Simulation summary

Ir3Pt in I4/mmm, tetragonal
functional: DFT (PBEsol)
D_calc: 22.45 g/cm^3
average nearest-neighbor distance ⟨dNN⟩: 2.712 angstrom
a-axis lattice constant: 3.848 angstrom
unit-cell edge length c: 15.42 angstrom
mean distance d_avg of the 12 nearest atoms from the Ir site: 2.723 angstrom

ScB4N5 in Imm2
functional: r2SCAN meta-GGA
D_calc: 3.640 g/cm^3
average nearest-neighbor distance ⟨dNN⟩: 1.622 angstrom
a-axis lattice constant: 2.673 angstrom
b lattice parameter: 14.79 angstrom
unit-cell edge length c: 3.651 angstrom
mean distance d_avg of the 4 nearest atoms from the Sc site: 2.064 angstrom

Co5B2 in Cmmm
functional: DFT (PBEsol)
D_calc: 8.542 g/cm^3
average nearest-neighbor distance ⟨dNN⟩: 2.049 angstrom
a-axis lattice constant: 3.221 angstrom
b lattice parameter: 15.00 angstrom
unit-cell edge length c: 2.544 angstrom
avg. 1NN shell distance (Co site): 2.194 angstrom

In2Si4O11 in P-1, triclinic
functional: HSE06+D3
D_calc: 3.405 g/cm^3
average nearest-neighbor distance ⟨dNN⟩: 1.674 angstrom
a-axis lattice constant: 5.362 angstrom
b lattice parameter: 5.365 angstrom
unit-cell edge length c: 10.02 angstrom
mean distance d_avg of the 5 nearest atoms from the In site: 2.056 angstrom

NiZn2In in P6_3/mmc, hexagonal
functional: r2SCAN meta-GGA
D_calc: 8.134 g/cm^3
average nearest-neighbor distance ⟨dNN⟩: 2.466 angstrom
a-axis lattice constant: 4.348 angstrom
unit-cell edge length c: 7.588 angstrom
mean distance d_avg of the 3 nearest atoms from the In site: 2.510 angstrom

BTe in Fmm2, orthorhombic
functional: r2SCAN+rVV10
D_calc: 5.422 g/cm^3
average nearest-neighbor distance ⟨dNN⟩: 2.006 angstrom
a-axis lattice constant: 3.552 angstrom
b lattice parameter: 15.55 angstrom
unit-cell edge length c: 6.138 angstrom
mean distance d_avg of the 3 nearest atoms from the Te site: 2.302 angstrom

Ga4PAsBiSb in Pm
functional: r2SCAN meta-GGA
D_calc: 5.753 g/cm^3
average nearest-neighbor distance ⟨dNN⟩: 2.484 angstrom
a-axis lattice constant: 7.224 angstrom
b lattice parameter: 4.179 angstrom
unit-cell edge length c: 13.90 angstrom
β (conventional cell): 100.1 °

Hf3SnSi in Cmmm, orthorhombic
functional: DFT (PBEsol)
D_calc: 11.57 g/cm^3
average nearest-neighbor distance ⟨dNN⟩: 2.726 angstrom
a-axis lattice constant: 10.33 angstrom
b lattice parameter: 10.36 angstrom
unit-cell edge length c: 3.660 angstrom
avg. 1NN shell distance (Hf site): 3.048 angstrom

Hf5ZrMnMg5 in Imm2, orthorhombic
functional: r2SCAN meta-GGA
D_calc: 7.874 g/cm^3
average nearest-neighbor distance ⟨dNN⟩: 2.833 angstrom
a-axis lattice constant: 4.859 angstrom
b lattice parameter: 14.43 angstrom
unit-cell edge length c: 6.976 angstrom
mean distance d_avg of the 14 nearest atoms from the Mg site: 3.203 angstrom

NaTlMnH6 in F-43m, cubic
functional: DFT (PBEsol)
remark: not the ground state
D_calc: 4.585 g/cm^3
average nearest-neighbor distance ⟨dNN⟩: 1.868 angstrom
a-axis lattice constant: 7.475 angstrom
mean distance d_avg of the 12 nearest atoms from the Tl site: 2.653 angstrom

Ta4Ru3 in P6/mmm, hexagonal
functional: r2SCAN meta-GGA
D_calc: 14.90 g/cm^3
average nearest-neighbor distance ⟨dNN⟩: 2.642 angstrom
a-axis lattice constant: 5.152 angstrom
unit-cell edge length c: 4.978 angstrom
mean distance d_avg of the 12 nearest atoms from the Ru site: 2.778 angstrom

ZrSeTe in P3m1, trigonal
functional: rev-vdW-DF2
D_calc: 6.009 g/cm^3
average nearest-neighbor distance ⟨dNN⟩: 2.788 angstrom
a-axis lattice constant: 3.835 angstrom
unit-cell edge length c: 19.39 angstrom
mean distance d_avg of the 6 nearest atoms from the Zr site: 2.801 angstrom

Co7Pd in Imm2
functional: DFT (PBEsol)
D_calc: 9.797 g/cm^3
average nearest-neighbor distance ⟨dNN⟩: 2.433 angstrom
a-axis lattice constant: 2.514 angstrom
b lattice parameter: 16.14 angstrom
unit-cell edge length c: 4.338 angstrom
mean distance d_avg of the 12 nearest atoms from the Pd site: 2.529 angstrom

MoS2 in R-3m, rhombohedral
functional: r2SCAN+D3(BJ)
D_calc: 4.993 g/cm^3
average nearest-neighbor distance ⟨dNN⟩: 2.415 angstrom
a-axis lattice constant: 3.192 angstrom
unit-cell edge length c: 18.11 angstrom
mean distance d_avg of the 6 nearest atoms from the Mo site: 2.415 angstrom
measured: MoS2 (hexagonal, P63/mmc): density = 5060 kg/m³ (298 K)

Hf2ZrVO8 in P-42m
functional: r2SCAN meta-GGA
D_calc: 8.143 g/cm^3
average nearest-neighbor distance ⟨dNN⟩: 1.973 angstrom
a-axis lattice constant: 5.045 angstrom
unit-cell edge length c: 5.024 angstrom
mean distance d_avg of the 4 nearest atoms from the V site: 1.835 angstrom

In4Sn4SbAs3 in P-43m
functional: r2SCAN meta-GGA
D_calc: 6.002 g/cm^3
average nearest-neighbor distance ⟨dNN⟩: 3.027 angstrom
a-axis lattice constant: 7.076 angstrom
mean distance d_avg of the 4 nearest atoms from the As site: 3.027 angstrom

Ti8MoWNi6 in I4/mmm
functional: r2SCAN meta-GGA
D_calc: 7.516 g/cm^3
average nearest-neighbor distance ⟨dNN⟩: 2.615 angstrom
a-axis lattice constant: 4.402 angstrom
unit-cell edge length c: 23.15 angstrom
mean distance d_avg of the 14 nearest atoms from the Ni site: 2.792 angstrom

Sn2MoS2Se4 in P3m1, trigonal
functional: r2SCAN+rVV10
D_calc: 5.602 g/cm^3
average nearest-neighbor distance ⟨dNN⟩: 2.635 angstrom
a-axis lattice constant: 3.563 angstrom
unit-cell edge length c: 19.23 angstrom
mean distance d_avg of the 6 nearest atoms from the Sn site: 2.697 angstrom

Ti4V5 in I4/mmm
functional: r2SCAN meta-GGA
D_calc: 5.501 g/cm^3
average nearest-neighbor distance ⟨dNN⟩: 2.588 angstrom
a-axis lattice constant: 9.400 angstrom
unit-cell edge length c: 3.048 angstrom
mean distance d_avg of the 14 nearest atoms from the Ti site: 2.894 angstrom

Ti2GeSiO8 in I-4
functional: r2SCAN meta-GGA
D_calc: 4.887 g/cm^3
average nearest-neighbor distance ⟨dNN⟩: 1.761 angstrom
a-axis lattice constant: 4.637 angstrom
unit-cell edge length c: 10.25 angstrom
mean distance d_avg of the 8 nearest atoms from the Ti site: 2.107 angstrom

Sc5Ga3 in P6_3/mcm, hexagonal
functional: r2SCAN meta-GGA
D_calc: 4.284 g/cm^3
average nearest-neighbor distance ⟨dNN⟩: 2.830 angstrom
a-axis lattice constant: 8.083 angstrom
unit-cell edge length c: 5.946 angstrom
avg. 1NN shell distance (Sc site): 2.883 angstrom
measured: a = 8.067, c = 6.036 Å (Si3Mn5 type)

ZrSn2PtS8 in P3m1, trigonal
functional: r2SCAN+rVV10
D_calc: 4.942 g/cm^3
average nearest-neighbor distance ⟨dNN⟩: 2.523 angstrom
a-axis lattice constant: 3.632 angstrom
unit-cell edge length c: 22.94 angstrom
mean distance d_avg of the 6 nearest atoms from the Sn site: 2.564 angstrom

CsRbNiH4 in I-4m2, tetragonal
functional: HSE06 hybrid DFT
D_calc: 3.033 g/cm^3
average nearest-neighbor distance ⟨dNN⟩: 1.968 angstrom
a-axis lattice constant: 6.153 angstrom
unit-cell edge length c: 8.130 angstrom
mean distance d_avg of the 4 nearest atoms from the Ni site: 1.537 angstrom

AlSBr in R3m, rhombohedral
functional: HSE06+D3
D_calc: 3.032 g/cm^3
average nearest-neighbor distance ⟨dNN⟩: 2.256 angstrom
a-axis lattice constant: 3.664 angstrom
unit-cell edge length c: 19.63 angstrom
closest interatomic contact involving aluminum: 2.227 angstrom